Computed values

C$_{9}$H$_{5}$ClFNO$_{2}$S [P2$_{1}$/c]
functional: r2SCAN+rVV10
occupation n_2p per C atom: 2.8
occupied C 2p band center relative to the valence band maximum: -5.14 eV
occupation n_1s per H atom: 0.7
occupied H 1s band center relative to the valence band maximum: -5.88 eV
occupation n_2p per O atom: 4.7
occupied O 2p band center relative to the valence band maximum: -3.91 eV

CuAu$_{2}$F$_{12}$ [C2/c]
functional: r2SCAN+U
occupation n_3d per Cu atom: 9.0
occupied Cu 3d band center relative to the valence band maximum: -3.05 eV
occupation n_5d per Au atom: 7.9
occupied Au 5d band center relative to the valence band maximum: -5.19 eV
occupation n_2p per F atom: 5.5
occupied F 2p band center relative to the valence band maximum: -2.44 eV

La2Zn [I4/mmm]
functional: r²SCAN
occupation n_5d per La atom: 2.5
centroid of the occupied La 5d PDOS (E$_{F}$ = 0): -1.19 eV
occupation n_4f per La atom: 0.1
centroid of the occupied La 4f PDOS (E$_{F}$ = 0): -0.74 eV
occupation n_3d per Zn atom: 9.9
centroid of the occupied Zn 3d PDOS (E$_{F}$ = 0): -7.15 eV

CoRh$_{6}$Ir [P4/mmm]
functional: r²SCAN
occupation n_3d per Co atom: 7.6
centroid of the occupied Co 3d PDOS (E$_{F}$ = 0): -2.83 eV
occupation n_4d per Rh atom: 8.2
centroid of the occupied Rh 4d PDOS (E$_{F}$ = 0): -3.14 eV
occupation n_5d per Ir atom: 7.8
centroid of the occupied Ir 5d PDOS (E$_{F}$ = 0): -3.79 eV

YNi$_{2}$Ge [P6$_{3}$/mmc]
functional: r²SCAN
occupation n_4d per Y atom: 2.1
centroid of the occupied Y 4d PDOS (E$_{F}$ = 0): -2.58 eV
occupation n_3d per Ni atom: 8.9
centroid of the occupied Ni 3d PDOS (E$_{F}$ = 0): -2.01 eV
occupation n_4s per Ge atom: 1.4
centroid of the occupied Ge 4s PDOS (E$_{F}$ = 0): -9.64 eV

ThIr$_{2}$Si$_{2}$ [P4/nmm]
functional: r²SCAN
occupation n_3p per Si atom: 2.7
centroid of the occupied Si 3p PDOS (E$_{F}$ = 0): -4.16 eV

Rh$_{3}$IrGe$_{4}$ [Pm]
functional: r²SCAN
occupation n_4p per Ge atom: 2.6
centroid of the occupied Ge 4p PDOS (E$_{F}$ = 0): -3.87 eV

C$_{14}$H$_{14}$BrNO$_{3}$ [P$\bar{1}$]
functional: r2SCAN+rVV10
occupation n_2p per N atom: 3.8
occupied N 2p band center relative to the valence band maximum: -6.18 eV
occupation n_4p per Br atom: 5.1
occupied Br 4p band center relative to the valence band maximum: -2.09 eV

Pd$_{7}$SnBi$_{2}$As$_{2}$ [I4/mmm]
functional: r²SCAN
occupation n_6s per Bi atom: 1.8
centroid of the occupied Bi 6s PDOS (E$_{F}$ = 0): -10.93 eV
occupation n_6p per Bi atom: 3.0
centroid of the occupied Bi 6p PDOS (E$_{F}$ = 0): -3.06 eV
occupation n_4s per As atom: 1.7
centroid of the occupied As 4s PDOS (E$_{F}$ = 0): -11.55 eV

La$_{2}$RuAgIn [P2$_{1}$/m]
functional: r²SCAN
occupation n_5d per La atom: 2.1
centroid of the occupied La 5d PDOS (E$_{F}$ = 0): -1.96 eV
occupation n_4f per La atom: 0.2
centroid of the occupied La 4f PDOS (E$_{F}$ = 0): -1.56 eV
occupation n_4d per Ru atom: 7.4
centroid of the occupied Ru 4d PDOS (E$_{F}$ = 0): -1.99 eV

K$_{4}$SnSe$_{4}$ [Pnma]
functional: r2SCAN+rVV10
occupation n_3p per K atom: 6.0
occupied K 3p band center relative to the valence band maximum: -13.21 eV
occupation n_5s per Sn atom: 1.2
occupied Sn 5s band center relative to the valence band maximum: -7.38 eV
occupation n_5p per Sn atom: 2.2
occupation n_4p per Se atom: 5.0

Hf$_{5}$Fe$_{4}$Ag [P4/mmm]
functional: r²SCAN
occupation n_5d per Hf atom: 3.1
centroid of the occupied Hf 5d PDOS (E$_{F}$ = 0): -2.28 eV
occupation n_3d per Fe atom: 6.9
centroid of the occupied Fe 3d PDOS (E$_{F}$ = 0): -1.64 eV
occupation n_4d per Ag atom: 9.7
centroid of the occupied Ag 4d PDOS (E$_{F}$ = 0): -5.51 eV

LaSc$_{5}$Rh$_{4}$ [P4/mmm]
functional: r²SCAN
occupation n_4d per Rh atom: 8.4
centroid of the occupied Rh 4d PDOS (E$_{F}$ = 0): -2.97 eV

CsCm(SeO$_{4}$)$_{2}$ [P$\bar{3}$]
functional: r²SCAN
occupation n_4p per Se atom: 1.4
occupied Se 4p band center relative to the valence band maximum: -5.73 eV
occupation n_2p per O atom: 4.9
occupied O 2p band center relative to the valence band maximum: -2.58 eV

Pt3Cu4Au [I4/mmm]
functional: r²SCAN
occupation n_5d per Pt atom: 9.2
centroid of the occupied Pt 5d PDOS (E$_{F}$ = 0): -2.86 eV
occupation n_3d per Cu atom: 9.7
centroid of the occupied Cu 3d PDOS (E$_{F}$ = 0): -2.26 eV
occupation n_5d per Au atom: 9.7
centroid of the occupied Au 5d PDOS (E$_{F}$ = 0): -4.59 eV

Ti$_{12}$AuGa$_{3}$ [Pmmm]
functional: r²SCAN
occupation n_4p per Ga atom: 2.8
centroid of the occupied Ga 4p PDOS (E$_{F}$ = 0): -2.52 eV

AgInCr$_{4}$Se$_{8}$ [F$\bar{4}$3m]
functional: r²SCAN
occupation n_4d per Ag atom: 9.8
occupied Ag 4d band center relative to the valence band maximum: -3.49 eV
occupation n_5s per In atom: 1.0
occupied In 5s band center relative to the valence band maximum: -6.51 eV
occupation n_5p per In atom: 1.5
occupation n_3d per Cr atom: 4.7

MgIr3 [Imm2]
functional: r²SCAN
occupation n_5d per Ir atom: 8.0
centroid of the occupied Ir 5d PDOS (E$_{F}$ = 0): -3.46 eV

RbPbHgBr$_{5}$ [C2/c]
functional: r2SCAN+rVV10
occupation n_4p per Rb atom: 6.0
occupied Rb 4p band center relative to the valence band maximum: -9.68 eV
occupation n_6s per Pb atom: 2.0
occupied Pb 6s band center relative to the valence band maximum: -6.41 eV
occupation n_6p per Pb atom: 1.4
occupation n_5d per Hg atom: 10

YScPtAu [F$\bar{4}$3m]
functional: r²SCAN
occupation n_4d per Y atom: 2.2
centroid of the occupied Y 4d PDOS (E$_{F}$ = 0): -3.01 eV
occupation n_3d per Sc atom: 1.7
centroid of the occupied Sc 3d PDOS (E$_{F}$ = 0): -2.48 eV
occupation n_5d per Pt atom: 9.0
centroid of the occupied Pt 5d PDOS (E$_{F}$ = 0): -3.43 eV

Na6BeS4 [P63mc]
functional: r²SCAN
occupation n_3p per S atom: 5.2
occupied S 3p band center relative to the valence band maximum: -1.17 eV

C$_{18}$H$_{12}$F$_{4}$N$_{2}$S$_{2}$ [P2$_{1}$/c]
functional: r2SCAN+rVV10
occupation n_3p per S atom: 3.7
occupied S 3p band center relative to the valence band maximum: -3.30 eV
occupation n_2p per F atom: 5.2
occupied F 2p band center relative to the valence band maximum: -6.30 eV

Zr$_{6}$Fe$_{2}$Ga [Immm]
functional: r²SCAN
occupation n_4d per Zr atom: 3.1
centroid of the occupied Zr 4d PDOS (E$_{F}$ = 0): -1.68 eV
occupation n_3d per Fe atom: 6.8
centroid of the occupied Fe 3d PDOS (E$_{F}$ = 0): -2.19 eV
occupation n_4s per Ga atom: 1.2
centroid of the occupied Ga 4s PDOS (E$_{F}$ = 0): -6.68 eV

Ba5Ni [Cm]
functional: r²SCAN
occupation n_5p per Ba atom: 6.0
centroid of the occupied Ba 5p PDOS (E$_{F}$ = 0): -14.53 eV
occupation n_3d per Ni atom: 9.2
centroid of the occupied Ni 3d PDOS (E$_{F}$ = 0): -1.26 eV

Y3RuGa3 [C2/m]
functional: r²SCAN
occupation n_4d per Y atom: 1.9
centroid of the occupied Y 4d PDOS (E$_{F}$ = 0): -1.79 eV
occupation n_4d per Ru atom: 7.5
centroid of the occupied Ru 4d PDOS (E$_{F}$ = 0): -1.85 eV
occupation n_4s per Ga atom: 1.1
centroid of the occupied Ga 4s PDOS (E$_{F}$ = 0): -6.40 eV

half-Heusler HoPtBi
functional: r²SCAN
occupation n_5d per Ho atom: 2.1
centroid of the occupied Ho 5d PDOS (E$_{F}$ = 0): -3.07 eV
occupation n_5d per Pt atom: 9.0
centroid of the occupied Pt 5d PDOS (E$_{F}$ = 0): -3.87 eV
occupation n_6s per Bi atom: 1.7
centroid of the occupied Bi 6s PDOS (E$_{F}$ = 0): -11.84 eV

Sr$_{3}$ZnAl$_{3}$Ge$_{2}$ [P$\bar{6}$2m]
functional: r²SCAN
occupation n_3d per Zn atom: 9.9
centroid of the occupied Zn 3d PDOS (E$_{F}$ = 0): -7.60 eV
occupation n_3p per Al atom: 2.5
centroid of the occupied Al 3p PDOS (E$_{F}$ = 0): -2.80 eV
occupation n_4s per Ge atom: 1.6
centroid of the occupied Ge 4s PDOS (E$_{F}$ = 0): -8.24 eV

La$_{2}$Ni$_{7}$Ga$_{12}$ [P$\bar{6}$]
functional: r²SCAN
occupation n_5d per La atom: 2.3
centroid of the occupied La 5d PDOS (E$_{F}$ = 0): -2.82 eV
occupation n_4f per La atom: 0.2
centroid of the occupied La 4f PDOS (E$_{F}$ = 0): -1.78 eV
occupation n_3d per Ni atom: 8.9
centroid of the occupied Ni 3d PDOS (E$_{F}$ = 0): -2.08 eV

C$_{14}$H$_{15}$ClO$_{2}$ [P2$_{1}$]
functional: r2SCAN+rVV10
occupation n_2p per C atom: 2.8
occupied C 2p band center relative to the valence band maximum: -4.52 eV
occupation n_1s per H atom: 0.7
occupied H 1s band center relative to the valence band maximum: -5.06 eV
occupation n_2p per O atom: 4.7
occupied O 2p band center relative to the valence band maximum: -3.55 eV

BaSrIn6 [Pmm2]
functional: r²SCAN
occupation n_5p per Ba atom: 5.9
centroid of the occupied Ba 5p PDOS (E$_{F}$ = 0): -13.97 eV
occupation n_5s per In atom: 1.3
centroid of the occupied In 5s PDOS (E$_{F}$ = 0): -5.13 eV
occupation n_5p per In atom: 2.2
centroid of the occupied In 5p PDOS (E$_{F}$ = 0): -2.72 eV

Ba3Te2Br [C2/m]
functional: r2SCAN+rVV10
occupation n_5p per Ba atom: 6.0
centroid of the occupied Ba 5p PDOS (E$_{F}$ = 0): -15.03 eV
occupation n_5s per Te atom: 1.8
centroid of the occupied Te 5s PDOS (E$_{F}$ = 0): -11.81 eV
occupation n_5p per Te atom: 5.4
centroid of the occupied Te 5p PDOS (E$_{F}$ = 0): -3.55 eV

NaSF$_{5}$ [Pnma]
functional: r²SCAN
occupation n_3p per S atom: 1.8
occupied S 3p band center relative to the valence band maximum: -6.29 eV
occupation n_2p per F atom: 5.4
occupied F 2p band center relative to the valence band maximum: -3.65 eV